Simulation summary

a 4-layer stack of WS2 in AbA BaB AcA CaC stacking (sites lettered from the bottom, anions in capitals) was studied in rev-vdW-DF2 with spin-orbit coupling (remark: not checked against measurements), where its change in average atomic-site electrostatic potential from layer 1 to layer 2 (numbered from the bottom up) equals 8.3 mV, its change in average atomic-site electrostatic potential from layer 2 to layer 3 (numbered from the bottom up) equals -60.1 mV and its change in average atomic-site electrostatic potential from layer 3 to layer 4 (numbered from the bottom up) equals -9.1 mV.